Simulation summary

adsorbate-free GaAs(001)-β2(2×4), reaction In(CH3)3(g) → In(CH3)2* + CH3* (dissociative adsorption) at the two atoms of one dimer (bare As and bare As), for a top dimer in a 2.55 nm² periodic cell by r2SCAN+rVV10 -> bond distance of the new In-As bond in the product state 2.67 Å, bond distance of the new C-As bond in the product state 1.97 Å